Simulation summary

| Crystal | Space group | System | Functional | Result |
|---|---|---|---|---|
| SrCaAu$_2$As$_2$ | Pnnm | start: HSE06 | G0W0 from HSE06 with spin-orbit coupling | G0W0 class margin 0.85 eV; E$_{inv}$ (G0W0, negative for inverted bands) -0.85 eV; lasting inversion energy from one-shot GW -0.85 eV |
| GaGe$_3$Sb | Imma | start: HSE06 | G0W0 from HSE06 with spin-orbit coupling | G0W0 class margin 0.15 eV; E$_{inv}$ (G0W0, negative for inverted bands) -0.15 eV; lasting inversion energy from one-shot GW -0.15 eV |
| ScMg3Pd4BiTe3 | P-43m | start: HSE06 | G0W0 from HSE06 with spin-orbit coupling | G0W0 class margin 0.84 eV; E$_{inv}$ (G0W0, negative for inverted bands) -1.29 eV; lasting inversion energy from one-shot GW -0.84 eV |
| Ca$_2$PbSnTeSe$_3$ | Pmmm | start: HSE06 | G0W0 from HSE06 with spin-orbit coupling | G0W0 class margin 0.48 eV; E$_{inv}$ (G0W0, negative for inverted bands) -0.48 eV; lasting inversion energy from one-shot GW -0.48 eV |
| MgSb$_4$Te$_4$ | R-3m | start: HSE06 | G0W0 from HSE06 with spin-orbit coupling | G0W0 class margin 0.16 eV; E$_{inv}$ (G0W0, negative for inverted bands) 0.16 eV |
| Bi$_2$GeTe$_4$ | R-3m | start: HSE06 | G0W0 from HSE06 with spin-orbit coupling | G0W0 class margin 0.10 eV; E$_{inv}$ (G0W0, negative for inverted bands) 0.10 eV |
| LiGa$_3$GeBiSb | R3m | start: HSE06 | G0W0 from HSE06 with spin-orbit coupling | G0W0 class margin 0.10 eV |
| Zn$_4$Ge$_5$As$_6$Te | F-43m | start: HSE06 | G0W0 from HSE06 with spin-orbit coupling | G0W0 class margin 0.28 eV; E$_{inv}$ (G0W0, negative for inverted bands) -0.28 eV; lasting inversion energy from one-shot GW -0.28 eV |
| GeSb$_4$Te$_4$ | P-3m1 | start: HSE06 | G0W0 from HSE06 with spin-orbit coupling | G0W0 class margin 0.43 eV; E$_{inv}$ (G0W0, negative for inverted bands) -0.55 eV |
| Na$_2$HgGe | P6$_3$/mmc | start: HSE06 | G0W0 from HSE06 with spin-orbit coupling | G0W0 class margin 0.33 eV |
| NaCdInBi$_2$ | P2/m | start: HSE06 | G0W0 from HSE06 with spin-orbit coupling | G0W0 class margin 0.65 eV; E$_{inv}$ (G0W0, negative for inverted bands) -0.97 eV; lasting inversion energy from one-shot GW -0.65 eV |
| BiInSe2 | R-3m | start: HSE06 | G0W0 from HSE06 with spin-orbit coupling | G0W0 class margin 0.65 eV; E$_{inv}$ (G0W0, negative for inverted bands) 0.65 eV |